Formula; Case; Theory; Remark; ΔE vs. wurtzite film [meV per formula unit]
In-doped layered hexagonal AlN (8.33% of cation sites, layers held flat); on a wurtzite-phase (0001) template at +2% epitaxial strain, single quasirandom Al44In4N48 supercell; PBEsol; not checked against measurements; 294.2
Ga-doped layered hexagonal Al0.75Sc0.25N (16.7% of cation sites, layers held flat); on a wurtzite-phase (0001) template at +3% epitaxial strain, single quasirandom Al28Sc12Ga8N48 supercell; LDA; not checked against measurements; 116.9
Y-doped layered hexagonal AlN (16.7% of cation sites, layers held flat); on a wurtzite-phase (0001) template at -3% epitaxial strain, single quasirandom Al40Y8N48 supercell; r2SCAN; not checked against measurements; 552.7
layered hexagonal (held flat) Al0.67Sc0.33N with Ga on 16.7% of the cation sites; clamped to the wurtzite phase's (0001) plane at +3% biaxial strain, one quasi-random Al24Sc16Ga8N48 cell; HSE06 on r²SCAN+rVV10 geometries; not checked against measurements; 108.7